monoclinic HfO₂, tantalum on the hafnium site adjacent to hydrogen in an interstitial position, charge -1, spin 1/2, about C1 symmetry, nucleus: Hf with 7 O at 2.01 to 2.28 Å, 3.9 Å from the atom with the most spin by HSE06 (remark: hardly checked against measurements for such a metal; the isotropic part lacks core polarization) -> smallest-magnitude principal value of the ¹⁷⁷Hf hyperfine tensor 6.50 MHz, ¹⁷⁷Hf HFC principal value A_ii (second largest in magnitude) 6.62 MHz, ¹⁷⁷Hf principal hyperfine coupling constant (largest in magnitude) 7.75 MHz